{"compound": "2H-MoSe2 (P63/mmc) with a substitutional Cl_Se density of 6.7×10²⁰ cm⁻³ (2.08% of the Se sublattice)", "system": "bulk layered crystal, periodic array of neutral dopants, at the undoped r2SCAN+rVV10 lattice, a competing form, site symmetry m", "method": "r²SCAN+rVV10", "remark": "not checked against measurements", "energy referenced to the most stable defect geometry with local symmetry 3m [eV]": -0.02, "average Cl nearest-neighbor distance [Å]": 2.566, "shortest distance from Cl to an atom in its first coordination shell [Å]": 2.498, "max. Cl NN distance [Å]": 2.701, "off-centre displacement of chlorine [Å]": 0.09, "magnetic moment per impurity atom [μB]": 0.98}
{"compound": "4H-SiC(0001), with one H on each top Si atom", "system": "etch step (*C)Si(OH)3 + H2O(g) → *CH + Si(OH)4(g) (H2O breaking the last Si-C back bond; once the site has reacted with 2 H2O), 0.98 nm² cell", "method": "transition-state theory on r²SCAN+rVV10", "remark": "this method missed its lab check on barriers; on the hexagonally stacked one of this polytype's two terraces", "log base 10 of the number of barrier crossings per second per open site from the gas at 25 °C and 1 Torr": -15.7, "log base 10 of the number of barrier crossings per second per open site from the gas at 250 °C and 1 Torr": -8.1, "log base 10 of the number of barrier crossings per second per open site from the gas at 600 °C and 1 Torr": -3.9, "decadic logarithm of the barrier-crossing rate constant in s⁻¹ from the adsorbed state at 25 °C": -14.0, "decadic logarithm of the barrier-crossing rate constant in s⁻¹ from the adsorbed state at 250 °C": -2.7, "decadic logarithm of the barrier-crossing rate constant in s⁻¹ from the adsorbed state at 600 °C": 3.3}
{"compound": "a free-standing (111) film of 6 cation layers cut from monoclinic (P21/c) ZrO2", "system": "bare, doped with 2 Gd for Zr and 1 O vacancy per 49 Å² cell, dopants in the outermost cation layer", "method": "r²SCAN+rVV10", "remark": "not checked against measurements", "mean change on doping in the bond vectors of cation layer 1, counted from the face near the dopants [Å]": 0.43, "mean change on doping in the bond vectors of cation layer 2, counted from the face near the dopants [Å]": 0.18, "mean change on doping in the bond vectors of cation layer 3, counted from the face near the dopants [Å]": 0.04, "mean change on doping in the bond vectors of cation layer 4, counted from the face near the dopants [Å]": 0.01, "mean change on doping in the bond vectors of cation layer 5, counted from the face near the dopants [Å]": 0.01, "mean change on doping in the bond vectors of cation layer 6, counted from the face near the dopants [Å]": 0.00}
{"compound": "adsorbed layer of atomic oxygen on the Si-terminated NbSi2(10-12) surface", "system": "9.8 O atoms/nm²", "method": "BEEF-vdW on rescaled rev-vdW-DF2 geometries", "remark": "the same calculation in rev-vdW-DF2 missed its lab check on pure metals; the layer reconstructs the surface, and other reconstructions may be lower; metastable, as a structure with one of the layer's atoms under the surface lies lower", "average O adsorption energy referenced to gaseous H2O less H2, negative if exothermic [eV]": -1.28}
{"compound": "amorphous indium-gallium oxide (2:1 In:Ga)", "system": "defect-free", "method": "r²SCAN ΔSCF", "remark": "such values missed their lab check; a learned potential made the glass", "relative chemical shift of the mean O 1s binding energy with respect to Ga 2p, vs. crystalline β-Ga2O3, averaged over 8 quenched samples [eV]": -0.43, "shift of the mean binding-energy separation EB(O 1s) − EB(Ga 2p) from its crystalline β-Ga2O3 value, lowest of 8 quenched samples [eV]": -0.51, "Δ⟨BE(O 1s) − BE(Ga 2p)⟩ vs crystalline β-Ga2O3, max over 8 quenched samples [eV]": -0.36, "1σ scatter of the shift in mean BE(O 1s) − mean BE(Ga 2p) over 8 quenched structures [eV]": 0.05, "ΔΔE_B(O 1s − In 3d), atom-averaged, relative to crystalline In2O3, mean over 8 quenched samples [eV]": -0.02, "lowest value over 8 quenched samples of the change in the mean O 1s less In 3d binding-energy difference relative to crystalline In2O3 [eV]": -0.13}
{"compound": "SiH3N(CH3)2 adsorbed on Ru/Si-terminated CsCl-type RuSi(110) precovered with 4.1 N(CH3)2 per nm²", "system": "0.97 nm² cell", "method": "rev-vdW-DF2", "remark": "this method missed its lab check on clean surfaces; the surface itself rearranges; the layer rearranges into a higher form than its reference, and a lower one may exist; a pose with a barely broken bond is lower; an adsorbed state may be short-lived; it may split as it lands", "ΔE_ads relative to the clean surface (positive = weaker adsorption) [eV]": 1.23}
{"compound": "TaSi2", "space_group": "P6222", "system": "Ga on Ta's site, rich limits set by the pure elements or spontaneous vacancies, ignoring other compounds", "method": "r²SCAN", "remark": "not checked against measurements", "dissolution energy of Ga from bulk Ga (Ta-rich) [eV]": 4.48, "dissolution energy of Ga from bulk Ga (Si-rich) [eV]": 3.11}
{"compound": "amorphous In-Ga-Zn oxide (In:Ga:Zn = 4:1:1)", "system": "O atom (bonded to 3 In; 2.75 Å from the defect) at an O vacancy (charge +2; the missing O was bonded to 3 In; nearest metals In at 2.3 Å, In at 2.4 Å, In at 2.8 Å, In at 3.6 Å and In at 3.6 Å)", "method": "LAK on r²SCAN geometries", "remark": "such values missed their lab check; a learned potential made the glass; includes a lasting rearrangement of the glass", "oxygen-17 quadrupolar coupling C_Q [MHz]": 4.22}
{"compound": "Mg3CdTe4", "space_group": "P-43m", "system": "Ag on Mg's site, an ordered alloy", "method": "HSE06", "highest stable charge state [e]": 1, "lowest stable defect charge state [e]": -1}
{"compound": "Si0.5Ge0.5(100)(2×1) surface with one chlorine atom bonded to each end of every dimer", "system": "surface Si atom (bonded to Si and 2 Ge, and to In of the adsorbate; 1.9 Å below the adsorbate-free surface's top heavy atom) beside reacted InMe3 (split into CH3ClIn (with Cl from the slab, on Si) and C2H6 (with no bond to the surface)), coverage 0.82 per nm²", "method": "PBEsol ΔSCF on r²SCAN+rVV10 geometries", "remark": "its lab check passed, but had no case like this; one random arrangement of the alloy; other products may be lower", "Si 2p3/2 binding energy (referenced to the vacuum level of the adsorbate-free surface, calibrated to one measured line) [eV]": 105.20, "Si 2p3/2 binding energy shift relative to the substrate peak [eV]": -0.16}
{"compound": "InGaZnO4 (R3m) with Pb on 6.25% of the In sites (7.7×10²⁰ cm⁻³)", "system": "crystal with Ga and Zn in separate layers, periodic array of neutral dopants, at the undoped r2SCAN lattice, site symmetry 3m", "method": "r²SCAN", "remark": "not checked against measurements", "average Pb nearest-neighbor distance [Å]": 2.312, "shortest distance from Pb to an atom in its first coordination shell [Å]": 2.307, "max. Pb NN distance [Å]": 2.318, "off-centre displacement of lead [Å]": 0.08, "magnetic moment per impurity atom [μB]": 0.93, "⟨dNN⟩ of the replaced atom in the pure host [Å]": 2.188}
{"compound": "reaction CH3C(O)2CHC(CH3)O* + O* → CH3C(O)2CHC(CH2)O* + OH* on the Rh(100) surface", "method": "RPBE//rev-vdW-DF2", "remark": "not checked against measurements", "reaction energy with each species adsorbed separately [eV]": -0.55}
{"compound": "bare monoclinic HfO2(-111)", "system": "reacted benzotriazole (split into C6H4N3 (on Hf) and H (on O)), coverage 0.76 per nm²", "method": "r²SCAN on r²SCAN+rVV10 geometries", "remark": "other products may be lower", "change in the vacuum energy level from the adsorbate-free to the adsorbate-covered surface [eV]": -0.33}
{"compound": "fcc Rh(111) / ~10 Å melt-quenched Ti2ON / fcc Rh(111) junction", "system": "the lowest in energy of 3 small samples, listed from the bottom up, close-packed rows parallel, the two leads aligned", "method": "r²SCAN + Landauer transport", "remark": "this method missed its lab check on sharp joins of pure metals; a learned potential made the glass", "RA_↑ [fΩ m²]": 11.1, "specific resistance of the spin-down channel [fΩ m²]": 12.3}
{"compound": "SiO2", "space_group": "P4_2/mnm", "system": "cleavage on the (100) plane, rutile-type structure, cut between atomic planes 0.47 Å apart, with O outermost on both sides", "method": "HSE06 on r²SCAN geometries", "remark": "not checked against measurements", "relaxed cleavage energy (sum over both faces, 1×1 cell) [J m⁻²]": 2.38}
{"compound": "a bilayer of PtSSe (Se-Pt-S from the bottom) on SnS2 sliding from AbC AcB to AbC BaC stacking", "system": "sites lettered from the bottom, anions in capitals, strained to a common lattice", "method": "rev-vdW-DF2", "remark": "not checked against measurements; sensitive to the choice of valence shells", "interlayer binding energy in AbC AcB stacking [meV/Å^2]": 18.23, "sliding barrier out of AbC AcB stacking [meV per unit cell]": 23.60, "Eb per area for sliding from AbC AcB stacking order [meV/Å^2]": 2.045, "sliding barrier out of AbC BaC stacking [meV per unit cell]": 10.43, "ideal interlayer shear strength for sliding from AbC AcB stacking [MPa]": 419}
{"compound": "gaseous Ti(C9H27Si4)(NMe2)3 (C9H27Si4 has SMILES C[Si](C)(C)[Si-]([Si](C)(C)C)[Si](C)(C)C)", "system": "from the crystal with space group R3c, 2 formula units per primitive cell, hypothetical packing copied from the Hf analogue", "method": "rev-vdW-DF2", "dipole moment magnitude [D]": 3.76, "harmonic wavenumber of the lowest-frequency vibrational mode [cm⁻¹]": 27, "mean Ti–N bond distance [Å]": 1.897, "mean Ti–Si bond distance [Å]": 2.640}
{"compound": "Re", "space_group": "P6_3/mmc", "system": "in shear on (0001) along [1-100], other stresses relaxed", "method": "r²SCAN", "remark": "in r2SCAN the structure is unstable, or nearly so, even before it's strained", "shortest Re–Re bond length at peak stress among bonds present in the unstrained crystal [Å]": 2.62, "d_max(Re–Re) at peak stress over the neighbour pairs of the undeformed lattice [Å]": 2.98}
{"compound": "wurtzite AlN", "space_group": "P6_3mc", "system": "(Li_Al–Li_Al) defect complex, in its lowest form at each charge", "method": "DD-r²SCAN", "remark": "the spin is unsure; not checked against measurements", "lowest principal elastic dipole moment at charge -1 and EF = Ev (positive sign: defect expands the lattice) [eV]": 5.4, "intermediate principal value of the force dipole tensor (elastic dipole, positive for dilation of the crystal) in the -1 charge state, EF at the valence band top [eV]": 7.8, "highest principal component of the elastic dipole tensor, P_max (charge state -1, Fermi level at the valence band maximum, positive for expansion of the host) [eV]": 24.0}
{"compound": "[Zn(C5H7O2)2(H2O)2] species in an aqueous medium", "system": "octahedral, singlet, ligand bound by 4 carbonyl O; ligand, in any protonation state: acetylacetonate", "method": "ωB97M-V/SMD//B3LYP-D4 with no outer waters", "E_HOMO [eV]": -8.640, "E_LUMO (possibly a diffuse state) [eV]": 0.643, "continuum solvation energy [kJ/mol]": -89.6, "net dipole moment [D]": 5.48}
{"compound": "a free-standing (101) film of 6 cation layers cut from tetragonal (P42/nmc) Hf0.5Zr0.5O2", "system": "indexed on a 3.6 × 3.6 × 5.2 Å cell, Hf and Zr in alternate planes, with 2 H2O taken up on each face, doped with 2 Gd for Hf and 1 O vacancy per 45 Å² cell, dopants in the second cation layer at the face with the higher vacuum level before doping", "method": "r²SCAN+rVV10", "remark": "not checked against measurements; includes a lasting rearrangement of the host; includes a move of the O vacancy to the surface; sensitive to the arrangement of H", "Δ(ΔE_vac) on doping (higher minus lower vacuum-level face of the undoped film) [eV]": -1.75}
{"compound": "vertically stacked bilayer of HfSSe over GaSe (HfSSe ordered Se-Hf-S from below) in AbbA AcB stacking", "system": "sites lettered from the bottom, anions in capitals, strained to a common lattice", "method": "LDA", "remark": "not checked against measurements", "stacking energy relative to AbbA BaC [meV per unit cell]": 52.05, "vertical separation between the closest atomic planes of neighboring layers [Å]": 3.662, "Δφ (electrostatic potential in vacuum, above minus below) [mV]": -73.9}
{"compound": "the aqueous cleavage of the Si-N bond of SiCl(OH)2-NHSiH3 (a cluster model of nitride with leftover Cl) by OH⁻ with N(CH3)4⁺", "system": "3 further explicit waters, etchant at 1 mol/L, its parts already together, an alternative to the lowest path found, associative path", "method": "r²SCAN-D4/SMD//B3LYP-D4", "remark": "this method missed its lab check; ωB97M-V's Si-N barriers are far below those from measured etch rates", "overall free-energy barrier ΔG‡ (25 °C, largest climb from the reactants or any earlier minimum) [kJ/mol]": 65.1}
{"compound": "individual Ru adatom on Ag(111) at +3% (tensile) in-plane biaxial strain", "method": "RPBE", "remark": "the same calculation in r2SCAN+rVV10 missed its lab check on metal adatoms", "adatom binding energy relative to the free atom (negative = bound) [eV]": -2.007}